Simulation summary

Formula & Case & Functional & Remark & E(separated products) − E(separated reactants) [eV] \\
\hline
(001)-oriented monoclinic HfO2 with an aminated surface of 3.8 NH2 bridges and 3.8 OH bridges per nm² & reaction [C4H9S]* + HfCl4 → Cl* + [C4H9S]HfCl3 at a full inhibitor layer of butanethiol (bound by BuSH + NH2* → C4H9S* + NH3; 3.8 per nm²), surface cell area 1.06 nm² & rev-vdW-DF2//r2SCAN+rVV10 & not checked against measurements; the slab has a lower form & 0.75 \\